A freestanding 0.7-nm-thick (101̄0)-oriented thin film of ruthenium in No. 194 (6 atomic planes, Ru termination top and bottom with bulk-truncated d12 = 0.78 Å, ordered H adsorption on the top side, coverage 8.7 atoms/nm², 300 K, I ∥ [12̄10], site-projected within atomic spheres) was studied in DFT-r2SCAN (remark: magnetic here, unlike the bulk, perhaps spuriously; functionals differ widely on its moments), where its G_ads/G_total (ballistic, adsorbed H) equals 0.3 %, its relative contribution of atomic layer 1 from the top to the ballistic conductance equals 20.8 %, its relative contribution of atomic layer 2 from the top to the ballistic conductance equals 17.1 %, its relative contribution of atomic layer 3 from the top to the ballistic conductance equals 13.7 %, its relative contribution of atomic layer 4 from the top to the ballistic conductance equals 13.1 % and its relative contribution of atomic layer 5 from the top to the ballistic conductance equals 15.9 %. Within DFT-r2SCAN, a freestanding 1.84-nm-thick (111)-oriented thin film of cobalt disilicide in No. 225 (18 atomic layers thick, terminated on each side by Si 0.77 Å above the next Co plane before relaxation, ordered top-side O adsorption at 8.2×10¹⁴ atoms/cm², [101̄] transport at 300 K, resolved by projection onto atom-centered spheres) is found to have a fraction of the ballistic conductance carried by layer 18 from the top (Si) of 3.1 %.